First-principles data

- amorphous InGaZnO4 (cooled at 3 K/ps), O atom (bonded to 2 In, 1 Ga and 1 Zn; 2.95 Å from the defect) at an O vacancy holding one H (charge +1; as H on metal; the missing O was bonded to 2 In, 1 Ga and 1 Zn; nearest metals In at 2.1 Å, Zn at 2.2 Å, Ga at 2.2 Å, In at 2.8 Å and Ga at 3.3 Å): LAK on r²SCAN geometries (remark: such values missed their lab check; a learned potential made the glass; includes a lasting rearrangement of the glass) C_Q (e²qQ/h) of ¹⁷O 3.20 MHz
- amorphous mixed oxide of indium, gallium and zinc in the atomic proportions 2:2:1, O atom (bonded to 1 In, 2 Ga and 1 Zn at 1.86 to 2.24 Å), undefected host, quenched structure no. 1: LAK on r²SCAN geometries (remark: such values missed their lab check; a learned potential made the glass) C_Q (e²qQ/h) of ¹⁷O 3.17 MHz